orthorhombic HfO2 [Pca21], N-on-O substitution complexed with a Sr-on-Hf substitution, charge 0, spin 1/2, on the O site with 3 Hf at a mean 2.10 Å, about C1 symmetry, nucleus: Hf with 6 O at 1.99 to 2.25 Å and 1 N at 2.16 Å, 2.16 Å from the atom with the most spin; r2SCAN on HSE06 geometries (remark: the electron may be partly the host's own; the isotropic part lacks core polarization); A_iso(¹⁷⁷Hf) -16.4 MHz; ¹⁷⁷Hf dipolar HFC A_dip (A∥ = A_iso + 2A_dip) -0.46 MHz